{"formula": "H-covered Si(001)-2×1, with its top two layers of Ge", "case": "reaction H* + H* → H2(g) (recombinative desorption) with one atom from each of two neighbouring top atoms that aren't dimerised (GeH-H and GeH-H), 2.36 nm² cell", "xc": "transition-state theory on HSE06-D3(BJ)//r²SCAN+rVV10 with a ωB97M-V cluster correction", "remark": "r2SCAN+rVV10 missed its lab check on barriers; a lower path may exist", "log10 of the rate constant of crossing the barrier in s⁻¹ (400 °C)": -1.9, "log10 of the rate constant of crossing the barrier in s⁻¹ (600 °C)": 1.9, "log10 of the rate constant of crossing the barrier in s⁻¹ (800 °C)": 4.3, "log10 of the rate constant of crossing the barrier in s⁻¹ (1000 °C)": 5.9}
{"formula": "amorphous SiO₂ with 4.1×10¹⁴ OH/cm²", "case": "reaction O-H* + SiH4 → O-SiH3* + H2 (first ligand exchange), 1.45 nm² slab cell", "xc": "transition-state theory on rev-vdW-DF2//r²SCAN+rVV10", "remark": "r2SCAN+rVV10 missed its lab check on barriers; one patch of a glass that a learned potential made", "log10 of the rate constant of crossing the barrier in s⁻¹ (from the adsorbed state, 300 °C)": -0.7, "log10 of the rate constant of crossing the barrier in s⁻¹ (from the adsorbed state, 400 °C)": 1.0}
{"formula": "otherwise H-terminated Si(001)-(2×1)", "case": "reaction SiCl2(g) → SiCl2* (addition to dangling bonds; the Si atom bridges the two sites) at the two atoms of one dimer (bare Si and bare Si), 2.36 nm² slab cell", "xc": "transition-state theory on HSE06-D3(BJ)//r²SCAN+rVV10", "remark": "r2SCAN+rVV10 missed its lab check on barriers; a lower path may exist", "log10 of the rate constant of crossing the barrier in s⁻¹ (from the adsorbed state, 400 °C)": 5.7, "log10 of the rate constant of crossing the barrier in s⁻¹ (from the adsorbed state, 600 °C)": 7.2, "log10 of the rate constant of crossing the barrier in s⁻¹ (from the adsorbed state, 800 °C)": 8.1, "log10 of the rate constant of crossing the barrier in s⁻¹ (from the adsorbed state, 1000 °C)": 8.8}
{"formula": "4H-SiC(0001) with single-bilayer steps and hydrogen passivation everywhere but the reaction site", "case": "reaction SiH2Cl* + H* → SiH2* + HCl(g) (elimination from an adsorbed fragment; the group's Cl leaves with the other site's H) at an atom of a step's edge and the lower terrace's nearest (C-SiH2Cl and Si-H), 2.62 nm² slab cell", "xc": "transition-state theory on r²SCAN+rVV10", "remark": "not checked against measurements; the reference surface relaxed to a lower form", "log10 of the rate constant of crossing the barrier in s⁻¹ (1100 °C)": 5.0, "log10 of the rate constant of crossing the barrier in s⁻¹ (1350 °C)": 6.4, "log10 of the rate constant of crossing the barrier in s⁻¹ (1600 °C)": 7.4}
{"formula": "2×1 reconstruction of the clean Ge(001) surface", "case": "reaction SbH3(g) → SbH2* + H* (dissociative adsorption) at neighbouring atoms of two dimers in one row (bare Ge and bare Ge), 2.56 nm² slab cell", "xc": "transition-state theory on r²SCAN+rVV10", "remark": "this method missed its lab check on barriers; a barrierless path may exist", "log10 of the rate constant of crossing the barrier in s⁻¹ (from the adsorbed state, 300 °C)": 9.9, "log10 of the rate constant of crossing the barrier in s⁻¹ (from the adsorbed state, 400 °C)": 10.3, "log10 of the rate constant of crossing the barrier in s⁻¹ (from the adsorbed state, 500 °C)": 10.5}
{"formula": "bare amorphous HfO₂ surface", "case": "etch step *OH + *OH → *O + H2O(g) (H2O forming from OH and a neighbouring OH; once the site has reacted with 2 HCl), lateral cell area of 1.19 nm²", "xc": "transition-state theory on RPBE//r²SCAN+rVV10", "remark": "not checked against measurements; one patch of a glass that a learned potential made; the initial surface may have a lower form; the products lie above the transition state", "log10 of the rate constant of crossing the barrier in s⁻¹ (25 °C)": -7.2, "log10 of the rate constant of crossing the barrier in s⁻¹ (250 °C)": 1.5, "log10 of the rate constant of crossing the barrier in s⁻¹ (600 °C)": 6.2}
{"formula": "(0001) surface of β-Si₃N₄ with 6.0 NH₂ nm⁻² and 6.0 NH nm⁻²", "case": "etch step (*N)2(*NH)Si(NH2) + HF(g) + HF(g) → (*N)2(*NH)SiF + HF(g) + NH3(g) (HF replacing NH2, with a second HF as the proton's relay), lateral cell area of 1.50 nm²", "xc": "transition-state theory on r²SCAN+rVV10", "remark": "this method missed its lab check on barriers; a higher saddle may lie on the way; the saddle covers only a later part of the step", "log10 of the rate constant of crossing the barrier in s⁻¹ (from an intermediate, 25 °C)": -7.5, "log10 of the rate constant of crossing the barrier in s⁻¹ (from an intermediate, 250 °C)": 1.2, "log10 of the rate constant of crossing the barrier in s⁻¹ (from an intermediate, 600 °C)": 5.9}